{"formula": "cubic perovskite lead titanium oxide", "case": "(211) surface, terminated by a half-occupied layer of O, with PbTiO beneath", "xc": "r²SCAN", "tensile surface stress averaged over directions [N/m]": -0.8}
{"formula": "Hf₂Hg", "sg": "I4/mmm", "case": "(103) surface, Hf₂Hg-terminated, with Hf₂Hg beneath", "xc": "r²SCAN", "tensile surface stress averaged over directions [N/m]": 2.4}
{"formula": "rutile-type iridium(IV) oxide", "case": "(101) surface, O-terminated, with Ir beneath", "xc": "r²SCAN", "tensile surface stress averaged over directions [N/m]": 1.4}
{"formula": "Heusler AgAuZn₂", "case": "(110) surface, AgAuZn₂-terminated, with AgAuZn₂ beneath", "xc": "r²SCAN", "tensile surface stress averaged over directions [N/m]": 2.6}
{"formula": "MgPtSr", "sg": "Pnma", "case": "(101) surface, SrPt-terminated, with Sr beneath", "xc": "r²SCAN", "tensile surface stress averaged over directions [N/m]": 1.0}
{"formula": "B2 MnZn", "sg": "Pm-3m", "case": "(111) surface, ending in half a plane of Zn over Mn", "xc": "r²SCAN", "tensile surface stress averaged over directions [N/m]": 0.5}
{"formula": "GST225", "sg": "Cm", "case": "(010) surface, Ge₂Sb₂Te₅-terminated, with Ge₂Sb₂Te₅ beneath", "xc": "r2SCAN+rVV10", "tensile surface stress averaged over directions [N/m]": -0.2}
{"formula": "MnPZr", "sg": "Pnma", "case": "(210) surface, P-terminated, with Zr beneath", "xc": "r²SCAN", "tensile surface stress averaged over directions [N/m]": 0.4}
{"formula": "DyPd2Ga", "sg": "Pnma", "case": "(001) surface, ending in 2 Pd over DyGa", "xc": "r²SCAN", "tensile surface stress averaged over directions [N/m]": 0.7}
{"formula": "PbSe2", "sg": "I4/mcm", "case": "(110) surface, ending in half a plane of Pb over Se", "xc": "r2SCAN+rVV10", "tensile surface stress averaged over directions [N/m]": 0.2}
{"formula": "ThCr2Si2-type As₂LaPd₂", "case": "(001) surface, terminated by a half-occupied layer of La, with As beneath", "xc": "r²SCAN", "tensile surface stress averaged over directions [N/m]": 1.0}
{"formula": "K3NaP2O6F2", "sg": "P-3m1", "case": "(0001) surface, ending in half a plane of K over F", "xc": "r²SCAN", "tensile surface stress averaged over directions [N/m]": -0.2}
{"formula": "LaNi₂Si₂", "sg": "I4/mmm", "case": "(001) surface, terminated by a half-occupied layer of La, with Si beneath", "xc": "r²SCAN", "tensile surface stress averaged over directions [N/m]": 1.5}
{"formula": "InS₂Y₄", "sg": "Cmcm", "case": "(100) surface, InS2Y4-terminated, with InS2Y4 beneath", "xc": "r2SCAN+rVV10", "tensile surface stress averaged over directions [N/m]": 0.8}
{"formula": "ordered In₀.₅Ga₀.₅Bi", "sg": "I4̄2d", "case": "(001) surface, terminated by a half-occupied layer of Bi, with InGa beneath", "xc": "r2SCAN+rVV10", "tensile surface stress averaged over directions [N/m]": 0.5}
{"formula": "CoNi₇Si₈", "sg": "P1̄", "case": "(010) surface, Ni-terminated, with Si, Si, Ni, Ni, Si and Ni beneath", "xc": "r²SCAN", "tensile surface stress averaged over directions [N/m]": 2.2}
{"formula": "Mn₃Se₄", "sg": "P1̄", "case": "(011) surface, Se-terminated, with Mn beneath", "xc": "r²SCAN", "tensile surface stress averaged over directions [N/m]": 1.2}
{"formula": "Rh3Ga5", "sg": "P-1", "case": "(001) surface, ending in Ga over Rh", "xc": "r²SCAN", "tensile surface stress averaged over directions [N/m]": 2.5}
{"formula": "orthorhombic SnTi₃", "case": "(001) surface, SnTi3-terminated, with SnTi3 beneath", "xc": "r²SCAN", "tensile surface stress averaged over directions [N/m]": 1.5}
{"formula": "Na2TeO3", "sg": "P21/c", "case": "(001) surface, ending in O (out of NaO2) over Te (out of TeO), O (out of TeO), NaO (out of NaO2), Na, Na, NaO2, TeO, TeO, NaO2 and Na", "xc": "r²SCAN", "tensile surface stress averaged over directions [N/m]": 0.2}
{"formula": "AlFe₅Ti₄", "sg": "P4/mmm", "case": "(101) surface, TiFe-terminated, with TiFe and FeAl beneath", "xc": "r²SCAN", "tensile surface stress averaged over directions [N/m]": 1.8}
{"formula": "Na₂S₂O₆·2H₂O", "sg": "Pnma", "case": "(010) surface, H-terminated, with H (out of NaH), O, Na (out of NaH) and 2 O beneath", "xc": "r²SCAN", "tensile surface stress averaged over directions [N/m]": -0.2}
{"formula": "LiCa2InGe2", "sg": "Pnma", "case": "(101) surface, ending in Li over LiGe", "xc": "r²SCAN", "tensile surface stress averaged over directions [N/m]": 0.4}
{"formula": "C₂CoSc", "sg": "P4/nmm", "case": "(100) surface, C2CoSc-terminated, with C2CoSc beneath", "xc": "r²SCAN", "tensile surface stress averaged over directions [N/m]": 1.8}
{"formula": "rhombohedral barium bismuth oxide", "case": "(0001) surface, terminated by a half-occupied layer of Bi, with BaO₃ beneath", "xc": "r²SCAN", "tensile surface stress averaged over directions [N/m]": 1.1}
{"formula": "B₄ErMo", "sg": "Pbam", "case": "(010) surface, B-terminated, with B and Er beneath", "xc": "r²SCAN", "remark": "4f levels left out", "tensile surface stress averaged over directions [N/m]": -0.4}
{"formula": "AlNbO₆Ti", "sg": "P4₂nm", "case": "(100) surface, terminated by 3 O, with AlTiNb beneath", "xc": "r²SCAN", "tensile surface stress averaged over directions [N/m]": 0.2}
{"formula": "tantalum(IV) oxide", "sg": "Pbca", "case": "(010) surface, O-terminated, with Ta beneath", "xc": "r²SCAN", "tensile surface stress averaged over directions [N/m]": -2.2}
{"formula": "AuCeGe", "sg": "P6₃mc", "case": "(101̄0) surface, terminated by a half-occupied layer of Ce, with AuGe beneath", "xc": "r²SCAN", "tensile surface stress averaged over directions [N/m]": -0.5}
{"formula": "HfTi3N4", "sg": "Cmmm", "case": "(201) surface, ending in HfTi3N4 over HfTi3N4", "xc": "r²SCAN", "tensile surface stress averaged over directions [N/m]": 4.4}
{"formula": "CoLaZn₂", "sg": "Cmcm", "case": "(100) surface, CoLaZn2-terminated, with CoLaZn2 beneath", "xc": "r²SCAN", "tensile surface stress averaged over directions [N/m]": 0.6}
{"formula": "ZrTi2C2", "sg": "R-3m", "case": "(0001) surface, ending in Ti over C", "xc": "r²SCAN", "tensile surface stress averaged over directions [N/m]": -1.0}